First-principles data

InGa4Sb2P3 (space group Cm, no. 8) | HSEsol | calculated band gap 1.1 eV
LuOBr (space group P4/nmm, no. 129) | r²SCAN+D3(BJ) | calculated band gap 4.8 eV
zinc nickel silicide (ZnNi2Si2) (space group I4/mmm, no. 139) | DFT-HSE06 | calculated band gap 0.0 eV
TiTa4Mo (space group C2/m), +1.5% uniaxial strain along [100], other dimensions held | DFT-HSE06 | calculated band gap 0.0 eV
ZrV3Ru4 intermetallic (space group P4/mmm, no. 123) | HSEsol | calculated band gap 0.0 eV
Al2BP2As (space group I-4m2), +2% uniaxial strain along [100] | DFT-HSE06 | calculated band gap 1.4 eV
platinum copper germanide (Pt3Cu2Ge) (space group Cmmm, no. 65) | DFT-PBEsol | calculated band gap 0.0 eV
La2Ir2Cu intermetallic (space group Immm, no. 71) | vdW-DF-cx | calculated band gap 0.0 eV
PtRhCuAl intermetallic (space group P4_2/mmc, no. 131) | DFT-HSE06 | calculated band gap 0.0 eV
Ge2Si (space group P3m1, no. 156), -1.5% (0001) biaxial strain | HSEsol | calculated band gap 0.9 eV
anatase TiO2 | GFN1-xTB (tight binding) | calculated band gap 1.7 eV [observed: band gap 3.2 eV (anatase)]
indium lutetium aluminum sulfide (In2LuAlS6) (space group R3, no. 146), with the lattice vectors of Y2LuAlS6 | DFT-r2SCAN | calculated band gap 1.8 eV